compound & system & theory & remark & net Bader charge of the neon atom [e] & largest shift in position of a host atom [angstrom] & ΔE$_{strain}$ of the amorphous host [eV] \\
\hline
ZrO$_{2}$ in non-crystalline form & one Ne atom, site of lowest insertion energy in one supercell, nearest atom of the unperturbed glass 2.18 Å from its center, tightest contact Ne–O 2.39 Å, thermal motion neglected & r²SCAN+rVV10 & a learned potential made the glass & -0.06 & 0.22 & 0.13 \\
hydrogenated amorphous SiCN with 39 atomic percent hydrogen (simulated as Si$_{36}$N$_{22}$C$_{28}$H$_{54}$) & one Ne atom, site of lowest insertion energy in one supercell, nearest atom of the unperturbed glass 2.54 Å from its center, tightest contact Ne–H 2.55 Å, thermal motion neglected & r²SCAN+rVV10 & the glass is a bond-switching model & -0.02 & 0.01 & 0.00 \\
a-SiC:H with 42 at.% H (modeled as Si$_{40}$C$_{44}$H$_{60}$) & one Ne atom, site of lowest insertion energy in one supercell, nearest atom of the unperturbed glass 2.93 Å from its center, tightest contact Ne–H 2.93 Å, thermal motion neglected & r²SCAN+rVV10 & the glass is a bond-switching model & -0.02 & 0.01 & 0.00 \\
amorphous TiO2 & one Ne atom, at one cell's lowest site, centred 2.33 Å from the nearest atom of the undisturbed glass, closest contact Ne to O 2.44 Å, at rest & r²SCAN+rVV10 & a learned potential made the glass & -0.04 & 0.12 & 0.05 \\
Si$_{2}$N$_{2}$O in non-crystalline form & one Ne atom, transition-state structure in a ring of 5 Si, 4 N and 1 O atoms at the bottleneck of a single cell, with a closest contact of 2.12 Å (Ne–O), centered 1.61 Å from the nearest atom in the unperturbed amorphous network & r²SCAN+rVV10 & a learned potential made the glass & -0.08 & 0.50 & 0.94 \\
organosilicate glass (SiCOH) with 25% of the bridging O atoms replaced by CH$_{2}$ (Si$_{32}$C$_{16}$O$_{48}$H$_{32}$ supercell) & one Ne atom, site of lowest insertion energy in one supercell, nearest atom of the unperturbed glass 2.53 Å from its center, tightest contact Ne–H 2.58 Å, thermal motion neglected & r²SCAN+rVV10 & the glass is a bond-switching model & -0.02 & 0.07 & 0.00 \\
amorphous SiO2 of low density & one Ne atom, at one cell's lowest site, centred 3.08 Å from the nearest atom of the undisturbed glass, closest contact Ne to O 3.08 Å, at rest & r²SCAN+rVV10 & the glass is a bond-switching model & -0.01 & 0.01 & 0.00 \\
glassy phosphosilicate network of composition Si$_{32}$P$_{4}$O$_{74}$ with 0.125 P atoms per Si & one Ne atom, site of lowest insertion energy in one supercell, nearest atom of the unperturbed glass 2.93 Å from its center, tightest contact Ne–O 2.94 Å, thermal motion neglected & r²SCAN+rVV10 & the glass is a bond-switching model & -0.02 & 0.01 & 0.00 \\
Si$_{36}$F$_{8}$O$_{68}$ model of FSG (SiOF) containing 7 atom % F & one Ne atom, single-cell bottleneck in a ring containing 7 silicon and 7 oxygen atoms, center-to-nearest-atom distance 2.04 Å in the pristine glass, closest approach 2.49 Å between Ne and O, evaluated at the transition state & r²SCAN+rVV10 & the glass is a bond-switching model & -0.02 & 0.46 & 0.15 \\
H-free a-SiO_xC_y with 9 at.% C (cell composition Si$_{42}$C$_{10}$O$_{64}$) & one Ne atom, single-cell bottleneck in a ring containing 9 silicon and 9 oxygen atoms, center-to-nearest-atom distance 2.44 Å in the pristine glass, closest approach 2.49 Å between Ne and O, evaluated at the transition state & r²SCAN+rVV10 & the glass is a bond-switching model & -0.02 & 0.09 & 0.03 \\
amorphous Si3N4 & one Ne atom, at one cell's lowest site, centred 2.69 Å from the nearest atom of the undisturbed glass, closest contact Ne to N 2.72 Å, at rest & r²SCAN+rVV10 & a learned potential made the glass & -0.05 & 0.06 & 0.01 \\
amorphous sp²-BN & one Ne atom, site of lowest insertion energy in one supercell, nearest atom of the unperturbed glass 2.9 Å from its center, tightest contact Ne–B 2.93 Å, thermal motion neglected & r²SCAN+rVV10 & the glass is a bond-switching model; bonds of the glass change; counted from a lower form of the glass & -0.03 & 1.43 & 0.00 \\
Al$_{2}$O$_{3}$ in non-crystalline form & one Ne atom, site of lowest insertion energy in one supercell, nearest atom of the unperturbed glass 2.58 Å from its center, tightest contact Ne–O 2.65 Å, thermal motion neglected & r²SCAN+rVV10 & a learned potential made the glass & -0.04 & 0.07 & 0.01 \\
amorphous carbon-doped silicon oxide (SiCOH) with a methyl/Si molar ratio of unity (represented by Si$_{22}$C$_{22}$O$_{33}$H$_{66}$) & one Ne atom, site of lowest insertion energy in one supercell, nearest atom of the unperturbed glass 2.65 Å from its center, tightest contact Ne–H 2.66 Å, thermal motion neglected & r²SCAN+rVV10 & the glass is a bond-switching model & -0.02 & 0.03 & 0.00 \\
hydrogenated amorphous SiCN with 21 atomic percent hydrogen (simulated as Si$_{46}$N$_{32}$C$_{26}$H$_{28}$) & one Ne atom, site of lowest insertion energy in one supercell, nearest atom of the unperturbed glass 2.6 Å from its center, tightest contact Ne–H 2.61 Å, thermal motion neglected & r²SCAN+rVV10 & the glass is a bond-switching model & -0.02 & 0.02 & 0.00 \\
AlN in non-crystalline form & one Ne atom, site of lowest insertion energy in one supercell, nearest atom of the unperturbed glass 2.05 Å from its center, tightest contact Ne–N 2.55 Å, thermal motion neglected & r²SCAN+rVV10 & a learned potential made the glass; bonds of the glass change & -0.08 & 0.59 & 0.11 \\
Si$_{4}$O$_{5}$N$_{2}$ in non-crystalline form & one Ne atom, site of lowest insertion energy in one supercell, nearest atom of the unperturbed glass 3.2 Å from its center, tightest contact Ne–O 3.20 Å, thermal motion neglected & r²SCAN+rVV10 & a learned potential made the glass & -0.02 & 0.01 & 0.00 \\
amorphous SiBCN with 8 at.% H (Si$_{28}$B$_{24}$N$_{54}$C$_{8}$H$_{10}$ model) & one Ne atom, transition-state geometry, one cell's bottleneck, ring composition 7 Si, 2 B, 9 N, center 1.73 Å from the nearest unperturbed host atom, shortest guest–host distance 1.84 Å (Ne–H) & r²SCAN+rVV10 & the glass is a bond-switching model; the top is approximate, as no saddle converged & -0.03 & 0.17 & 0.03 \\
SiN:H (amorphous, H content 20 at.%, model Si$_{44}$N$_{62}$H$_{26}$) & one Ne atom, site of lowest insertion energy in one supercell, nearest atom of the unperturbed glass 2.27 Å from its center, tightest contact Ne–H 2.31 Å, thermal motion neglected & r²SCAN+rVV10 & the glass is a bond-switching model & -0.03 & 0.08 & 0.01 \\
HfO$_{2}$ in non-crystalline form & one Ne atom, site of lowest insertion energy in one supercell, nearest atom of the unperturbed glass 1.71 Å from its center, tightest contact Ne–O 2.43 Å, thermal motion neglected & r²SCAN+rVV10 & a learned potential made the glass; bonds of the glass change & -0.06 & 0.84 & 0.53 \\